Computed values

HSE06 hybrid DFT predicts that the Au_Ga defect in hexagonal gallium nitride (charge -1, spin 1/2, about C3v symmetry, nucleus: Ga with 4 N at 1.95 to 1.96 Å, 5.19 Å from the atom with the most spin) (remark: the isotropic part lacks core polarization) has a gallium-69 hyperfine parameter along the principal axis of weakest coupling of -4.89 MHz, a ⁶⁹Ga A-tensor eigenvalue of intermediate magnitude of -5.69 MHz and a largest-magnitude principal value of the ⁶⁹Ga hyperfine tensor of -5.69 MHz.
optB88-vdW//rev-vdW-DF2 gives SiI₃N(CH₃)₂* ⟶ SiI₂N(CH₃)₂* + I* on the Si-terminated ZrSi₂(021) surface (c < a < b) (remark: the same calculation in rev-vdW-DF2 missed its lab check) an energy barrier for the surface reaction from the adsorbed initial state of 0.00 eV and an E_TS relative to the gas-phase reactant of -1.14 eV.
r2SCAN+rVV10 predicts that the reaction H2 → H* + H* (dissociative adsorption) on clean (110) surface of GaAs (surface supercell of 1.35 nm²) has a H-As bond length of the newly formed bond in the product of 1.56 Å and a H-Ga bond length of the newly formed bond in the product of 1.55 Å.
r2SCAN+rVV10 gives one He atom in amorphous phase of CaMgSi₂O₆ (lowest-energy interstitial site of one cell, centre 2.6 Å from the nearest pristine host atom, shortest contact with the host He···O 2.65 Å) (remark: not checked against measurements; a learned potential made the glass) a solution energy (relative to the free gas, negative if bound) of 0.01 eV and a ZPE correction to E_sol of 0.03 eV.
rev-vdW-DF2 gives Si₂H₆* → SiH₃SiH₂* + H* on F-precovered, Si-terminated tetragonal MoSi₂(112) (16.9 F/nm²) (A = 1.24 nm²) (remark: not checked against measurements; the surface itself rearranges; the layer rearranges into a higher form than its reference, and a lower one may exist; the layer has a lower arrangement that the search missed; may include a further rebuilding of the surface) a reaction energy E_rxn, non-interacting separate adsorbates of 0.60 eV.
r2SCAN meta-GGA gives an O atom (bonded to 1 In and 2 Ga; to 1 In and 3 Ga without the defect; 3.74 Å from the defect) at interstitial H (charge -1; as a hydroxyl; nearest metals In at 2.5 Å, In at 2.5 Å, In at 2.6 Å, In at 2.8 Å and Ga at 3.0 Å) in non-crystalline In-Ga oxide of metal composition In:Ga = 1:1 (remark: not checked against measurements; a learned potential made the glass; metals trap two of the electrons, and in HSE06 such forms are almost never as stable as charge +1; includes a lasting rearrangement of the glass; without the cell's charged background, about 0.2 eV higher per unit of positive charge; with the core hole its sign may differ) an initial-state oxygen 1s core-electron binding energy minus its mean value in the film without defects of -0.32 eV and a ΔE_B(O 1s, initial state) with respect to the same site in the defect-free cell of 0.12 eV.
ωB97M-V/SMD//B3LYP-D4 gives breaking of the silicon-oxygen (Si-O) bond of Si(CF₃)(OH)₂-OSiH₃, a cluster model of a low-k film or a silane monolayer, by HF in water (associative pathway, 3 additional explicit waters, etchant concentration 1 mol/L) (remark: this method missed its lab check) an E_elec(PC) rel. to isolated reactants of -44.7 kJ/mol.
rev-vdW-DF2 gives Si₂H₆* → SiH₃SiH₂* + H* over Ni-terminated δ-Ni₂Si(100) (axes b < a < c) in the presence of 5.7 Cl per nm² (A = 1.05 nm²) (remark: this method missed its lab check on clean surfaces' barriers; the layer rearranges into a higher form than its reference, and a lower one may exist; an adsorbate has partly split; the barrier may be too high, as the path starts above the reactants' lowest state; the saddle has no imaginary mode on a rigid slab) an E_a of the reverse step, with the products adsorbed apart as the reference of 0.97 eV.
r2SCAN+rVV10 gives a surface F atom (bonded to Hf of the adsorbate; accepting 2 H bonds from N; 0.7 Å above the adsorbate-free surface's top heavy atom) beside reacted HfCp2Me2 (split into C11H13FHf (with F from the slab, with no bond to the surface) and CH3 (on Si)) on (0001) face of beta-Si₃N₄ with surface densities of 6.0 nm⁻² F and 6.0 nm⁻² NH (surface coverage 0.67 nm⁻²) (remark: other products may be lower) a r(F_surf–Hf_ads) of 1.96 Å and a shortest H-bond length H···A (accepted from N) of 2.06 Å.
r2SCAN+rVV10 predicts that the reaction Ti* + 4 F* + 3 SiH4(g) → Ti vacancy + TiH3F(g) + 3 SiH3F(g) at a top Ti atom (originally bonded to 4 O and 2 F) on fluorinated anatase TiO₂(101) at 10.3 F/nm² (cell area 1.16 nm²) (remark: this method missed its lab check on which materials etch) has an overall reaction energy, normalised to the number of atoms removed of 6.90 eV.
optB88-vdW//rev-vdW-DF2 predicts that the elementary step SiH₂Cl₂* → SiH₂Cl* + Cl* on the Ni/Si-terminated NiSi(111) surface precovered by 0.6 iPr-dad nm⁻² (1.54 nm² cell, iPr-dad: 1,4-diisopropyl-1,4-diazabutadiene) (remark: the same calculation in rev-vdW-DF2 missed its lab check on clean surfaces' barriers; the path may rise further; only an estimate, as no saddle converged) has an energy barrier for the surface reaction from the adsorbed initial state of 0.30 eV, an E_a of the reverse step, with the products adsorbed apart as the reference of 1.71 eV and an E_TS relative to the gas-phase reactant of -0.26 eV.
rev-vdW-DF2 predicts that the band of the skeletal bend at C bonded to Ni, O and Rh (mixed with the skeletal bend at Ni bonded to three C and three Rh; skeletal bend at Rh bonded to C, Ni and 9 Rh; the higher in wavenumber of 2 such; 3 modes per cell) at the reacting site after the step Ni(CO)4 → Ni(CO)3* + CO* on bare Rh(111) (1.0 nm² cell) (remark: not checked against measurements; the product may have lower forms) has an I_IR per cell (E ⊥ surface) of 2.1 km/mol.
PBE0-D3(BJ)/SMD//B3LYP-D4 predicts that the aqueous oxidation of the Si-Si bond of SiH(SiH3)(OH)-SiH3 (a cluster model of silicon) by H2O2 with HCl (3 further explicit waters, etchant at 1 mol/L, its parts already together, multistep oxidation) (remark: this method missed its lab check; the change with temperature is unreliable) has a base-10 logarithm of the per-bond Eyring rate in s⁻¹ at 80 °C and a pre-associated etchant concentration of 1 mol L⁻¹ of -2.8.
rev-vdW-DF2 predicts that solid Ga(C9H15N2)2(Me) (C9H15N2 has SMILES CC(C)(C)NCc1ccc[n-]1) (molecular crystal, space group P21/c, 8 formula units per primitive cell, hypothetical packing copied from the Al analogue) has a ρ of 1.283 g/cc and a length of the unique-axis lattice vector of 14.769 Å.
rev-vdW-DF2 gives an ordered monolayer of the phosphonic acid C6H2F5O3P (R-PO(OH)2 → RPO3H* + ½ H2, R = pentafluorophenyl) on bare Al(111) surface (3.63 molecules/nm², 2 per cell) (remark: not checked against measurements) a Φ_bare of 4.24 eV.
rev-vdW-DF2//r2SCAN+rVV10 predicts that the reaction S(g) → S(surface) on Au(100) slab, initially bare, with S surface coverage of 17.8 atoms per square nanometre (cell area 1.34 nm²) (remark: r2SCAN+rVV10 missed its lab check; a rebuilt layer, which a real surface needn't reach) has an average reaction energy from zero to this coverage of -3.31 eV.
ωB97M-V//ωB97X-D3(BJ) gives gaseous La(NMe2)3 (name: tris(dimethylamido)lanthanum) (remark: not checked against measurements) a vertical ionization potential of 7.20 eV, an IE_ad of 6.52 eV, a vertical electron affinity of 0.08 eV, an electron affinity E(optimized neutral) − E(optimized anion) of 0.26 eV and an anion vertical detachment energy of 0.37 eV.
r2SCAN meta-GGA gives a Zn atom (bonded to 4 O; 2.74 Å from the defect) at interstitial H (charge -1; as a hydroxyl; nearest metals Zn at 2.4 Å, Zn at 2.4 Å, In at 2.6 Å, Zn at 2.7 Å and In at 2.9 Å) in amorphous In-Zn oxide (In:Zn = 1:5) (remark: not checked against measurements; a learned potential made the glass; it may ionize in a larger cell; metals trap two of the electrons, and in HSE06 such forms are almost never as stable as charge +1; without the cell's charged background, about 0.2 eV higher per unit of positive charge; with the core hole its sign may differ) an initial-state zinc 1s core-electron binding energy minus its mean value in the film without defects of -0.27 eV and a ΔE_B(Zn 1s, initial state) with respect to the same site in the defect-free cell of -0.19 eV.
r2SCAN meta-GGA predicts that the Feᵢ defect in hafnium in No. 194 has a Fe magnetic moment of 0 μB, a V_rel of 14.7 Å^3 and a minimum Fe-Hf distance of 2.38 Å.
r2SCAN+rVV10//rev-vdW-DF2 predicts that the reaction Al(acac)(CH3)2* → Al(acac)(CH3)* + CH3* on Al-terminated Ni2Al3(10-11) (acac: acetylacetonate) (remark: the same calculation in rev-vdW-DF2 missed its lab check) has an energy barrier for the surface reaction from the adsorbed initial state of 0.34 eV and an E_TS relative to the gas-phase reactant of -2.62 eV.
r2SCAN meta-GGA predicts that polar o-HfO₂ co-doped with cation-site Y (6.25%) and anion-site H (3.12%) (zero external stress, one Hf₃₀Y₂O₆₂H₂ SQS supercell, one domain, index 1 for the long axis and 3 for the polar axis, pointing along P relative to fluorite) (remark: not checked against measurements) has a C44 of 93 GPa, a C55 of 86 GPa and a C66 of 126 GPa.
PBEsol on HSE06 geometries gives Sn on Si's site next to interstitial Cr in diamond cubic Si in Fd-3m (charge +1, spin 5/2, about C2v symmetry, nucleus: Sn with 4 Si at 2.52 to 2.61 Å and 1 Cr at 2.84 Å, part of the defect, 2.84 Å from the atom with the most spin) an integrated spin magnetization in the atom's Voronoi volume of 0.068 electrons.
HSE06 hybrid DFT gives B_Si + H near the Si₃N₄/Si(001) interface (Si side of interface 1, d = 9.3 Å) (remark: one site in one model; shallow levels aren't counted) a stable charge state throughout the Si band gap of 0.00 e.
DFT-LDA gives monoclinic P21/c Hf₀.₅Zr₀.₅O₂ doped with 6.25% Sn on the cation sites (Hf₁₅Zr₁₅Sn₂O₆₄ SQS supercell, one configuration, matched to the polar phase's (001) plane at 0% biaxial strain, own lowest-energy orientation) (remark: not checked against measurements) an energy difference from the polar Pca2_1 film, E − E_film(Pca2_1) of -34.0 meV per formula unit.